formula, case, functional, remark, energy of reaction with all species adsorbed separately [eV]
reaction Me-amd* → CH3CNCH3* + CH3N* on Al/Cu-terminated θ-CuAl2(101), "Me-amd: N,N'-dimethylacetamidinate", optB88-vdW//rev-vdW-DF2, not checked against measurements, -0.18
"loss of one H atom from adsorbed CH3OH to the Ru(0001) surface, leaving CH3O* and H*, at a C2H5 precoverage of 5.9 per nm²", supercell area of 1.02 nm², RPBE//rev-vdW-DF2, not checked against measurements, 0.39